Calculated properties

Mo3Si on InAs(110); DFT (r2SCAN); energy per unit interface area 1.72 J/m^2
TaC on GaAs(001); DFT (r2SCAN); energy per unit interface area 1.44 J/m^2
In on an AlGaAs2(110) substrate; DFT (r2SCAN); energy per unit interface area 0.249 J/m^2
ZrSi on Si(001); DFT (r2SCAN); energy per unit interface area 1.62 J/m^2
VSi2 on a Ga2AsSb(001) substrate; DFT (r2SCAN); energy per unit interface area 1.84 J/m^2
Pt on a SiGe(110) substrate; DFT (r2SCAN); energy per unit interface area -3.43 J/m^2
Ir2Si on a SiGe(110) substrate; DFT (r2SCAN); energy per unit interface area -0.0330 J/m^2
PtSi on a BeTe(001) substrate; DFT (r2SCAN); energy per unit interface area 0.995 J/m^2
Os on CdS(10-10); DFT (r2SCAN); energy per unit interface area 1.95 J/m^2
W on InP(110); DFT (r2SCAN); energy per unit interface area 1.79 J/m^2
ZrSi on an AlP(110) substrate; DFT (r2SCAN); energy per unit interface area -0.00177 J/m^2
NiSi2 on InGaP2(001); DFT (r2SCAN); energy per unit interface area 0.262 J/m^2